Task: estimate the r²SCAN result for a (011̄1) slab of trigonal Rh₂AlSi₂ [No. 164].
Answer: E_surf 1.26 J/m2